[PBEsol] cobalt(II) fluoride [#136], point defect Ni(Co), 1 in 8: lattice parameter a = 4.651 angstrom, lattice parameter c = 3.149 angstrom, ⟨d⟩ from the doped site to its 6 NNs = 2.007 angstrom, ΔV_atom/V_atom = -0.598 %